DFT results

## orthorhombic Al1 In2 N4 Y1 in Ama2
HSEsol results
theoretical energy gap: 1.67 eV

## rhombohedral C2 Lu1 Nb1 in R-3m
LDA+U results
theoretical energy gap: 0.00 eV

## rhombohedral Ca2 I1 P1 in R-3m, +2.4% uniaxial strain along [11-20], other dimensions held
HSE06@PBE results
theoretical energy gap: 2.63 eV

## HfSiC2 in R3m
HSE06@PBE results
theoretical energy gap: 2.08 eV

## orthorhombic O6 Pb2 Sn1 Ti1 in Amm2
LAK results
theoretical energy gap: 2.94 eV

## orthorhombic chromic anhydride in Ama2, +1.5% uniaxial strain along [001]
GW (G₀W₀@PBE) results
remark: doubtful: the step to a band edge, which was taken from another method's bands, may not hold here
theoretical energy gap: 4.00 eV
measured: unstrained CrO3 (Ama2): band gap 2.0 eV

## tetragonal lead zirconate titanate 50/50 in P4/mmm
PBEsol results
theoretical energy gap: 1.65 eV

## monoclinic Re1 Sn1 Te6 Ti1 in Cm
PBE results
theoretical energy gap: 0.00 eV

## tetragonal Ba4 Bi3 K1 O1 in I4/mcm
r2SCAN+D3(BJ)-ATM results
theoretical energy gap: 1.09 eV

## Pb2AlNbO6 in Pmm2, +1.5% biaxial strain in the (001) plane
LDA results
theoretical energy gap: 1.02 eV

## trigonal Al3 As2 In1 N2 in P3m1, P3m1 order with 22% unlike pairs
HSE06 results
theoretical energy gap: 0.00 eV

## orthorhombic Ag1 Al1 Li2 N2 in Pmn21, at 6 GPa
PBE0@PBE results
theoretical energy gap: 1.97 eV

## tetragonal Hf3 Nb1 O8 in P-4m2, -1% biaxial strain in the (001) plane
r2SCAN results
theoretical energy gap: 0.00 eV

## orthorhombic Ba1 In1 Sc1 Si2 in Cmmm, -1.2% biaxial strain in the (001) plane
r2SCAN results
theoretical energy gap: 0.00 eV

## monoclinic S1 Se3 Si2 in C2
WC results
theoretical energy gap: 2.38 eV

## tetragonal zirconium trialuminide, +4.5% biaxial strain in the (001) plane
WC results
theoretical energy gap: 0.00 eV
measured: unstrained ZrAl3 (tetragonal, I4/mmm): band gap 0 eV (a metal, no gap)